Calculated properties

formula; symmetry; case; method; remark; result
BaSO4; Pnma; (100) surface, 8.8 Å film; DFT (r2SCAN); -; ionisation energy 6.31 eV
Nb₂Ti₃C₅; #166; neutral nitrogen interstitial defect (Nᵢ), 40-atom host supercell, chemical potentials taken from the elemental phases; hybrid DFT (HSE06); doubtful: it includes the strain energy of another functional's geometry; E_f 3.66 eV
MgAgSn; #139; palladium dopant on a silver site (Pd_Ag), 1 out of 10; DFT (r2SCAN); -; "lattice parameter a 3.222 Å; unit cell dimension c 24.80 Å; ⟨d⟩ from the doped site to its 8 NNs 2.780 Å; per-atom volume change ΔV/V0 -0.584 %"
Ga₂Al₂N₃As; #8; neutral arsenic on the gallium site (As_Ga) (site 3 of 4), 32-atom host supercell, chemical potentials taken from the elemental phases; hybrid DFT (HSE06); doubtful: it includes the strain energy of another functional's geometry; E_f 2.37 eV